Simulation summary

Compound  System  Method  Remark  E$_{FS}$ − E(site⁰) − E(NH$_{3}$, gas) [eV]
regular Ga-O bond near the a-Al$_{2}$O$_{3}$/a-In$_{3}$GaZn$_{2}$O$_{8}$ interface  0.4 Å into the amorphous Al2O3 from interface 1, total charge 0, reaction: Ga-O + NH3 → Ga-NH2 + H-O  HISS  one path at one site in one model; the products have a lower arrangement; not checked against measurements  1.83